At the DFT-PBEsol level, monoclinic CdK2S4Sn (C2) (+1.6% uniaxial strain along [010], other dimensions held) shows a lowest zone-centre optic mode frequency (negative when imaginary) of 56.93 cm-1, a mean clamped-ion dielectric constant of 4.656 and a directionally averaged long-wavelength refractive index of 2.158.
At the DFT-r2SCAN level, hexagonal AlTi5 (P-6m2) (at 10 GPa) shows a lowest zone-centre optic mode frequency (negative when imaginary) of 83.13 cm-1.